DFT results

CsTlInH [Imm2] | r²SCAN+rVV10 | shortest In–H distance 1.89 angstrom | shortest Cs–H distance 2.97 angstrom | shortest Tl–In distance 3.16 angstrom
potassium praseodymium erbium selenide K2PrErSe4 [P2/m] | r²SCAN+rVV10 | average volume per atom 29.4 A^3/atom
copper iridium oxide CuIr2O6 [P42/mnm] | r²SCAN+U | N(E_F) 0.36 per eV per atom
Li3AmAs2 [P-3m1] | r²SCAN | principal EFG component V_zz at the As site 2.81 ×10²¹ V/m² | η of the EFG at As 0.00 | absolute value of eQV_zz/h at the arsenic nucleus 21.2 MHz | As NQR frequency ν_NQR (highest line) 10.6 MHz
CaYNi2 [R3m] | r²SCAN+rVV10 | N(E_F) 0.55 per eV per atom
Ba-Ir-Ga compound BaIr2Ga3 [Cmcm] | r²SCAN | E_form -0.63 eV per atom
KFe4HC13O13 [Cc] | r²SCAN+rVV10 shifted to the HSE06 gap | theoretical absorption onset relative to the band gap 0.00 eV | threshold energy for direct absorption of 10 per micrometer 2.71 eV | direct optical absorption coefficient α at λ = 589 nm 0.00 per μm | η_max of an ideal 0.5 μm thick solar cell (direct transitions only) 5.8 %
zirconium aluminum antimonide Zr5AlSb2 [I4/mcm] | r²SCAN | Al–Al nearest-neighbor distance 2.77 angstrom | Zr–Zr nearest-neighbor distance 2.77 angstrom | shortest Zr–Al distance 2.89 angstrom | shortest Zr–Sb distance 2.92 angstrom